Computed values

At the r2SCAN level, trigonal ordered W₀.₅Mo₀.₅SiC₂ (space group No. 156) (+2% uniaxial strain along [0001]) shows an a-axis lattice constant of 3.085 Å, a cell parameter along the c axis of 11.26 Å, a crystal density of 6.875 g cm⁻³, an average nearest-neighbor distance of 1.932 Å, a shortest C nearest-neighbour distance of 1.884 Å and a maximum first-shell bond length around carbon of 2.144 Å.
At the r2SCAN level, HfSnO4 (space group Cmmm) shows an a-axis lattice constant of 6.779 Å, a b lattice parameter of 6.831 Å, a cell parameter along the c axis of 3.201 Å, a crystal density of 8.091 g cm⁻³ and an average nearest-neighbor distance of 2.070 Å.
At the r²SCAN+D3(BJ) level, Lu2PbI2 (space group R-3m) shows an a-axis lattice constant of 4.315 Å, a cell parameter along the c axis of 31.47 Å, a crystal density of 7.962 g cm⁻³, an average nearest-neighbor distance of 3.040 Å, a shortest Pb nearest-neighbour distance of 2.981 Å and a maximum first-shell bond length around lead of 2.981 Å.
According to r2SCAN, ScNi4Ga (space group Cmmm) has an a-axis lattice constant of 4.798 Å, a b lattice parameter of 8.174 Å, a cell parameter along the c axis of 3.979 Å, a crystal density of 7.439 g cm⁻³ and an average nearest-neighbor distance of 2.436 Å.